transition-state theory on HSE06-D3(BJ)//r²SCAN+rVV10 run on amorphous SiO2 surface bearing 4.1 OH groups per nm², (benzene)(1,3-cyclohexadiene)ruthenium adsorbed on a full inhibitor layer of (dimethylamino)trimethylsilane (bound by SiMe3(NMe2) + H* → SiC3H9* + C2H7N; 2.8 per nm²), 1.45 nm² surface unit cell (remark: not checked against measurements; one patch of a glass that a learned potential made; the slab has a lower form; with estimated vibrations) finished: activation energy of non-dissociative desorption at 250 °C (Arrhenius) = 0.57 eV, log10 of the first-order rate constant for molecular desorption in s⁻¹ at 150 °C = 11.1, log10 of the first-order rate constant for molecular desorption in s⁻¹ at 250 °C = 12.5